Relaxed structures from a DFT study of the reaction Rh(cod)(Cp)* → Rh(cyclo[CCHCHCHCH])(cod)* + H* on Rh(211) precovered with 7.9 O per nm²

They can include metastable forms and reference structures, such as a clean host or a free molecule. Learned potentials proposed many of the starting structures, and made any amorphous part.

A slab (O14Rh120), relaxed in rev-vdW-DF2 with the first 60 atoms held:
134
Lattice="13.4753 0 0 -2.6951 13.2031 0 0 0 27.5" pbc="T T F"
Rh 6.738 0 6
Rh -0.27 1.32 6
Rh 6.199 2.641 6
Rh -0.808 3.961 6
Rh 5.66 5.281 6
Rh -1.347 6.601 6
Rh 5.121 7.922 6
Rh -1.887 9.242 6
Rh 4.582 10.562 6
Rh -2.426 11.883 6
Rh 2.156 0.44 6.778
Rh 8.624 1.76 6.778
Rh 1.617 3.081 6.778
Rh 8.085 4.401 6.778
Rh 1.078 5.721 6.778
Rh 7.546 7.042 6.778
Rh 0.539 8.362 6.778
Rh 7.007 9.682 6.778
Rh 0 11.002 6.778
Rh 6.468 12.323 6.778
Rh 11.05 0.88 7.556
Rh 4.043 2.2 7.556
Rh 10.511 3.521 7.556
Rh 3.504 4.841 7.556
Rh 9.972 6.161 7.556
Rh 2.965 7.482 7.556
Rh 9.433 8.802 7.556
Rh 2.426 10.122 7.556
Rh 8.894 11.443 7.556
Rh 1.887 12.763 7.556
Rh 0 0 8.334
Rh 6.468 1.32 8.334
Rh -0.539 2.641 8.334
Rh 5.929 3.961 8.334
Rh -1.078 5.281 8.334
Rh 5.39 6.601 8.334
Rh -1.617 7.922 8.334
Rh 4.851 9.242 8.334
Rh -2.156 10.562 8.334
Rh 4.312 11.883 8.334
Rh 8.894 0.44 9.112
Rh 1.887 1.76 9.112
Rh 8.355 3.081 9.112
Rh 1.347 4.401 9.112
Rh 7.816 5.721 9.112
Rh 0.808 7.042 9.112
Rh 7.277 8.362 9.112
Rh 0.27 9.682 9.112
Rh 6.738 11.002 9.112
Rh -0.269 12.323 9.112
Rh 4.312 0.88 9.89
Rh 10.78 2.2 9.89
Rh 3.773 3.521 9.89
Rh 10.241 4.841 9.89
Rh 3.234 6.161 9.89
Rh 9.702 7.482 9.89
Rh 2.695 8.802 9.89
Rh 9.163 10.122 9.89
Rh 2.156 11.443 9.89
Rh 8.624 12.763 9.89
Rh -0.269 1.338 10.634
Rh 6.191 2.603 10.645
Rh 12.657 3.98 10.622
Rh 5.647 5.257 10.621
Rh 12.107 6.622 10.648
Rh 11.033 11.898 10.648
Rh 4.036 13.179 10.641
Rh 5.107 7.899 10.669
Rh 11.57 9.266 10.684
Rh 4.573 10.522 10.672
Rh 2.16 0.456 11.372
Rh 8.602 1.713 11.426
Rh 1.6 3.098 11.437
Rh 8.08 4.376 11.362
Rh 1.045 5.758 11.443
Rh 7.502 7.026 11.405
Rh 0.533 8.386 11.413
Rh -0.049 11.012 11.446
Rh 6.46 12.308 11.404
Rh 6.973 9.678 11.481
Rh 11.075 0.883 12.154
Rh 4.034 2.226 12.16
Rh 10.505 3.506 12.153
Rh 3.493 4.843 12.167
Rh 9.967 6.154 12.164
Rh 2.934 7.487 12.204
Rh 9.424 8.797 12.158
Rh 2.397 10.144 12.182
Rh 8.865 11.458 12.179
Rh 1.867 12.787 12.177
Rh 5.982 3.864 12.935
Rh 13.442 0.115 13.001
Rh -0.556 2.735 12.985
Rh 12.374 5.304 12.99
Rh 5.437 6.452 13.017
Rh 11.773 7.944 13.034
Rh 4.312 11.793 12.975
Rh 6.526 1.25 13.098
Rh 4.894 9.118 13.118
Rh 11.22 10.665 13.115
Rh 8.38 3.046 13.687
Rh 1.268 4.509 13.74
Rh 7.854 5.592 13.666
Rh 7.283 8.228 13.74
Rh -0.27 12.429 13.731
Rh 8.988 0.442 13.834
Rh 1.813 1.902 13.794
Rh 0.134 9.818 13.819
Rh 0.726 7.117 13.855
Rh 6.785 10.883 13.891
Rh 10.235 4.766 14.411
Rh 10.875 2.275 14.453
Rh 9.682 7.254 14.492
Rh 4.277 1.172 14.586
Rh 4.024 3.81 14.62
O 5.391 12.052 14.594
O 1.06 0.282 14.666
O -0.717 8.221 14.693
Rh 2.624 9.253 14.696
Rh 9.19 9.81 14.734
Rh 2.265 11.868 14.667
Rh 8.856 12.685 14.67
O 4.986 5.589 14.788
O 10.408 11.302 14.839
O 5.973 0.341 14.864
Rh 3.382 6.712 14.857
O 4.412 8.499 14.952
O 2.452 4.97 15.218
O 10.256 0.731 15.423
O 2.979 2.321 15.361
O 1.23 10.398 15.383
O 1.776 7.556 15.512
O 8.276 8.22 15.458
O 7.87 11.092 15.543
